{"formula": "L10 NiFe", "sg": "P4/mmm, #123", "case": "V_{Ni}^× center, supercell of 32 atoms", "xc": "PBEsol", "electronic density of states near the Fermi level (within about 0.4 eV) [states/eV per atom]": 0.865, "spin polarization around the Fermi energy [%]": -28.95, "cell spin magnetic moment [μ_B]": 50.29, "largest on-site spin moment [μ_B]": 2.577}